trigonal ZnAt2 in P-3m1 by rVV10 => lowest optical phonon at the zone centre (negative if imaginary) 36.67 cm⁻¹
InSbS3 in Cmc21, -1.2% uniaxial strain along [010] by rVV10 => lowest optical phonon at the zone centre (negative if imaginary) 21.02 cm⁻¹
tetragonal CuAlSe2 in P42/m, (001) in-plane biaxial strain of +0.75% by DFT-HSE06 => lowest optical phonon at the zone centre (negative if imaginary) 56.42 cm⁻¹
Ta6AlSi in Pm-3 by MACE-MPA-0 (machine-learned potential) => lowest optical phonon at the zone centre (negative if imaginary) 80.88 cm⁻¹
rhombohedral In2Al2P3As in R3m by GFN1-xTB (tight binding) => lowest optical phonon at the zone centre (negative if imaginary) 22.40 cm⁻¹
triclinic SnPbGe2Si8 in P1, (010) in-plane biaxial strain of -1.2% by DFT-PBEsol => lowest optical phonon at the zone centre (negative if imaginary) 51.92 cm⁻¹
tetragonal LuOBr in P4/nmm by DFT-r2SCAN => lowest optical phonon at the zone centre (negative if imaginary) 60.83 cm⁻¹, mean lattice thermal conductivity at 300 K 4.585 W/(m K), lattice thermal conductivity across the c axis at 300 K 6.658 W/(m K), lattice thermal conductivity along the c axis at 300 K 0.438 W/(m K), mean lattice thermal conductivity at 300 K with a single isotope of each element 4.613 W/(m K)
chalcopyrite CuGaTe2 in I-42d, +3% uniaxial strain along [100] by PET-OMat-S (machine-learned potential) => lowest optical phonon at the zone centre (negative if imaginary) 52.34 cm⁻¹